{"compound": "WHf3C4", "space_group": "C2/m", "method": "PBEsol", "density of states within about 0.4 eV of the Fermi level [states/eV per atom]": 0.225}